1. Si2Sn in I-4m2: PBEsol C33 112.8 GPa, C44 52.88 GPa, polycrystalline Poisson's ratio ν (Hill average) 0.245, Vickers hardness HV from an empirical formula 6.526 GPa, longitudinal sound speed in the polycrystalline material 5.685 km s⁻¹, polycrystalline shear wave velocity 3.302 km s⁻¹